Simulation summary

When a (11$\bar{2}$0)-oriented film of Sc$_2$InS (about 9 Å thick (on the ordered crystal's own axes), with O for the outermost S) is calculated with GGA-PBEsol, the density of states within about 0.2 eV of the Fermi level is 0.706 states/eV per atom. We ran GGA-PBEsol on Sc$_3$Ru$_2$IrAl$_3$ in P$\bar{6}$2m, #189 and found that its density of states within about 0.2 eV of the Fermi level is 0.713 states/eV per atom. When NdCu2In in Fm-3m is calculated with GGA-PBEsol, the density of states within about 0.2 eV of the Fermi level is 2.335 states/eV per atom, the mean Fermi velocity is 1.147 10⁵ m/s, the spin polarisation near the Fermi level is 75.47 % and the largest spin moment on one atom is 3.119 μB. When the (110) surface of Mg$_3$ZnAl in C2/m, #12 (12.5 Å film) is calculated with r²SCAN, the density of states within about 0.2 eV of the Fermi level is 0.401 states/eV per atom. We ran GGA-PBEsol on the (100) surface of Y4SiSe3 in I4/mmm (14.3 Å film) and found that its density of states within about 0.2 eV of the Fermi level is 0.378 states/eV per atom. We ran LDA on the (010) surface of Ag$_2$In in Pnma, #62 (8.4 Å film) (remark: doubtful) and found that its density of states within about 0.2 eV of the Fermi level is 0.311 states/eV per atom. We ran r²SCAN on the (10-10) surface of ZrTaAlC in P63mc (8.2 Å film) and found that its density of states within about 0.2 eV of the Fermi level is 0.556 states/eV per atom. When Sc$_3$CP in Cmcm, #63 is calculated with AM05, the density of states within about 0.2 eV of the Fermi level is 0.836 states/eV per atom. We ran HSEsol on a (110)-oriented film of MoPtPd (about 11 Å thick (on the ordered crystal's own axes), with Au for the outermost Pd) and found that its density of states within about 0.2 eV of the Fermi level is 0.466 states/eV per atom. We ran GGA-PBEsol on PtAg5 in P-62m and found that its density of states within about 0.2 eV of the Fermi level is 0.300 states/eV per atom, its shear modulus (Hill average) is 40.50 GPa, its Young's modulus (Hill average) is 110.8 GPa, its elastic constant C11 is 198.5 GPa, its elastic constant C12 is 120.5 GPa and its elastic constant C13 is 97.51 GPa. When the (001) surface of Ca$_4$Mg in P$\bar{4}$2$_1$c, #114 (7.7 Å film) is calculated with GGA-PBEsol, the density of states within about 0.2 eV of the Fermi level is 1.242 states/eV per atom. When the (11$\bar{2}$0) surface of Ti$_2$Ni$_3$Cu in P$\bar{3}$m1, #164 (8.3 Å film) is calculated with GGA-PBEsol, the density of states within about 0.2 eV of the Fermi level is 0.923 states/eV per atom. When a (001) film of Ti3In (about 10 Å thick ({10-10} on the underlying hexagonal axes)) is calculated with MS1, the density of states within about 0.2 eV of the Fermi level is 0.989 states/eV per atom. When the (100) surface of SrMg2PtGa in I4mm (6.6 Å film) is calculated with HISS+SOC (remark: doubtful), the density of states within about 0.2 eV of the Fermi level is 0.434 states/eV per atom. When the (10$\bar{1}$0) surface of Zr$_3$Co$_2$PdAl$_3$ in P$\bar{6}$2m, #189 (18.0 Å film) is calculated with LDA, the density of states within about 0.2 eV of the Fermi level is 0.743 states/eV per atom. When the (110) surface of TiRuRhAl in F-43m (10.6 Å film) is calculated with r2SCAN-L, the density of states within about 0.2 eV of the Fermi level is 0.499 states/eV per atom.